DFT results

trigonal ZrSn2S4Se2 (P3m1), under uniaxial strain of +3% in the [11-20] direction | MACE-MPA-0+D3(BJ) (machine-learned potential) (remark: without LO-TO splitting) | ω_max(Γ): 328 cm-1
orthorhombic HfSi3C4 (Amm2), lattice fixed to that of TiSi3C4 | PET-OMAD-S (machine-learned potential) | wavenumber of the lowest-lying optical phonon at the Brillouin zone centre (negative if imaginary): 111.3 cm-1
orthorhombic Ti2W (Cmcm) | MACE-MPA-0 (machine-learned potential) | formation energy per atom: 0.12 eV atom⁻¹
rhombohedral CaAl2As2 (R-3m) | r2SCAN meta-GGA | calculated direct band gap: 1.444 eV
trigonal Ta2Nb4C3 (P3m1) | DFT-LDA | calculated band gap Eg: 0.00 eV
ZnMoPt6 (P4/mmm) | r2SCAN meta-GGA | volume per atom: 15.0 Å3/atom
CoAsTe (Pmn21) | r2SCAN-L | formation energy per atom: -0.23 eV atom⁻¹
rhombohedral Ir3RhP4S4 (R3) | DFT (PBEsol) | direction-averaged optical dielectric constant: 15.08 | directionally averaged long-wavelength refractive index: 3.883
cubic Ba2As (Fm-3m) | r2SCAN meta-GGA (remark: doubtful: two programs disagree under PBEsol) | room-temperature resistivity: 53.0 micro-ohm cm
orthorhombic Ag2CuSnS4 (Fmm2) | r2SCAN meta-GGA | polycrystalline shear wave velocity: 1.842 km/s | Debye temperature derived from elastic moduli: 220.7 K
Fe2Ni2Al (R-3m) | r2SCAN meta-GGA | net magnetic moment μ: 1.32 μ_B/atom
cubic WCo2 (Fd-3m) | r2SCAN+rVV10 | formation energy per atom: 0.08 eV atom⁻¹